Simulation summary

## H$_{3}$PO$_{4}$-mediated Si–N bond cleavage in the Si(NH$_{2}$)(OH)$_{2}$-NH$_{2}$ cluster model of SiN_x in water, 3 further explicit waters, etchant at 1 mol/L, associative path
r2SCAN-D4/SMD//B3LYP-D4 results
remark: this method missed its lab check; ωB97M-V's Si-N barriers are far below those from measured etch rates
activation free energy at 25 °C (largest rise from the reactants or any earlier minimum): 35.8 kJ mol⁻¹
decadic logarithm of the Eyring–Polanyi rate per bond in s⁻¹ at 25 °C with etchant at 1 mol dm⁻³: 6.5

## Al-substituted rutile TiO$_{2}$ (8-f.u. supercell, 2 Al_Ti, 1 oxygen vacancy), lowest arrangement found, (001) film at 0% biaxial strain, space group Cm, the ideal rutile cell's axes a ≤ b, single domain at 0 K and fixed strain
DFT (LDA) results
remark: the same calculation in r2SCAN+rVV10 missed its lab check; undoped rutile TiO2 comes out much too soft
avg. static dielectric constant κ: 43.2
static dielectric constant ε$_{s}$ normal to the film plane: 67.0
static k-value in the a direction: 31.3
static relative permittivity along the b axis: 31.3
static permittivity ε$_{c}$: 67.0

## monoclinic HfO2 [P21/c], C on O's site next to N on O's site, in its lowest form at each charge
DFT-HSE06 results
remark: not checked against measurements
transition level ε(3+/2+) measured from the VBM: 2.86 eV
pressure derivative of the (+3/+2) level position above the valence-band maximum: -16 meV/GPa
pressure coefficient of E$_{C}$ − ε(+3/+2): 17 meV/GPa

## the reaction Rh(CH3C(CH2)CH3)(PF3)2* → Rh(PF3)2* + CH3C(CH2)CH3* on Al/Rh-terminated RhAl(110)
rev-vdW-DF2 results
remark: this method missed its lab check; a bond is so stretched that an adsorbate may be little more than its pieces; no saddle was found on the path
barrier along the proposed path, relative to the adsorbed reactant: 0.00 eV